Computed values

1. gaseous SiCl(SH), name: chloro(sulfanyl)silicon: G0W0@ωB97X-D3(BJ)//ωB97X-D3(BJ) electron binding energy of occupied level 1, numbered downward from the highest with degenerate levels taken together 9.6 eV, electron binding energy of occupied level 2, numbered downward from the highest with degenerate levels taken together 10.7 eV, electron binding energy of occupied level 3, numbered downward from the highest with degenerate levels taken together 12.2 eV, electron binding energy of occupied level 4, numbered downward from the highest with degenerate levels taken together 12.6 eV, electron binding energy of occupied level 5, numbered downward from the highest with degenerate levels taken together 13.0 eV, electron binding energy of occupied level 6, numbered downward from the highest with degenerate levels taken together 14.4 eV